Simulation summary

Task: estimate the PBEsol result for the CrB2(01-12) surface in No. 166 (no spin).
Answer: surface energy γ 3.38 J m-2